First-principles data

crystal	symmetry	case	functional	remark	defect formation energy E_form of a closely spaced antisite pair [eV]
ordered Sn0.5Ge0.5Te	R3m, #160	Ge_Sn–Sn_Ge double antisite, charge: 0	r2SCAN+rVV10	-	0.08
MgPdGa	P-62m, #189	Ga_Mg–Mg_Ga double antisite, charge: 0	r2SCAN	-	0.55
SnF4	I4/mmm	F and Sn on each other's sites, charge: 0	r2SCAN+rVV10	ends as another defect, in which an exchanged atom lies far from the site that it was given	6.11
ZnV2O4	I4_1/a, #88	paired V-on-Zn and Zn-on-V antisites, charge: 0	r2SCAN+U	-	1.21
Ti2Ag	I4/mmm, #139	Ag_Ti–Ti_Ag double antisite, charge: 0	r2SCAN	-	1.36
Mg3Ta2O8	Cmce, #64	Mg_Ta–Ta_Mg double antisite, charge: 0	r2SCAN	-	3.54
La7Pd3	P63mc	La and Pd on each other's sites, charge: 0	r2SCAN	ends as another defect, in which an exchanged atom lies far from the site that it was given	1.82
SrPtSi	P2_13, #198	Pt_Si–Si_Pt double antisite, charge: 0	r2SCAN	-	2.38
YTiSi	P4/nmm, #129	Ti_Y–Y_Ti double antisite, charge: 0	r2SCAN	-	2.01
GeAs2Te4	R-3m, #166	As_Ge–Ge_As double antisite, charge: 0	r2SCAN+rVV10	-	0.10
Mg7NiO8	P4/mmm, #123	Mg_Ni–Ni_Mg double antisite, charge: 0	r2SCAN+U	-	0.05
BCAO	R-3, #148	As_Co–Co_As double antisite, charge: 0	r2SCAN+U	-	4.81
MgScZr2N4	Imma	Mg and Zr on each other's sites, charge: 0	r2SCAN	-	-0.26
MnNbF6	Fm-3m, #225	Mn_Nb–Nb_Mn double antisite, charge: 0	r2SCAN+U	-	1.95
IrAg2Zn3	Cmmm, #65	Ag_Ir–Ir_Ag double antisite, charge: 0	r2SCAN	-	-0.06
Ca2Ga2O5	Ima2	Ca and Ga on each other's sites, charge: 0	r2SCAN	-	2.67
Au4Al	P213	Al and Au on each other's sites, charge: 0	r2SCAN	-	0.71
ordered In0.5Al0.5N	Pmc2_1, #26	Al_In–In_Al double antisite, charge: 0	r2SCAN	-	0.32
YCo2In	Pmma	Co and In on each other's sites, charge: 0	r2SCAN	-	1.23
BaAuSn3	I4mm	Au and Sn on each other's sites, charge: 0	r2SCAN	-	0.43
magnesium heptaboride	Imma, #74	B_Mg–Mg_B double antisite, charge: 0	r2SCAN	ends as another defect, in which an exchanged atom lies far from the site that it was given	4.15
MoSn2	P6_222, #180	Mo_Sn–Sn_Mo double antisite, charge: 0	r2SCAN	-	2.83
Cu3SbSe3	Pnma	Cu and Sb on each other's sites, charge: 0	r2SCAN	ends as another defect, in which an exchanged atom lies far from the site that it was given	0.88
β-manganese dioxide	P4_2/mnm, #136	Mn_O–O_Mn double antisite, charge: 0	r2SCAN+U	ends as another defect, in which an exchanged atom lies far from the site that it was given	9.52
BaBiNbO6	P-31c, #163	Bi_Nb–Nb_Bi double antisite, charge: 0	r2SCAN	-	-0.49
delta′-dititanium nitride	I4_1/amd, #141	N_Ti–Ti_N double antisite, charge: 0	r2SCAN	ends as another defect, in which an exchanged atom lies far from the site that it was given	8.75
ZnAl2GeN4	I-42m, #121	Al_Ge–Ge_Al double antisite, charge: 0	r2SCAN	-	0.50
niobium arsenide	P-6m2, #187	As_Nb–Nb_As double antisite, charge: 0	r2SCAN	-	6.13
ordered CdTe0.875Se0.125	F-43m, #216	Cd_Te–Te_Cd double antisite, charge: 0	r2SCAN+rVV10	ends as another defect, in which an exchanged atom lies far from the site that it was given	4.07
cupromolybdite (Cu3Mo2O9)	-	Cu_Mo–Mo_Cu double antisite, charge: 0	r2SCAN	-	3.92
NbNiTe5	Cmcm	Nb and Ni on each other's sites, charge: 0	r2SCAN+rVV10	-	2.45
ScRh3B	Pm-3m, #221	Rh_Sc–Sc_Rh double antisite, charge: 0	r2SCAN	-	5.45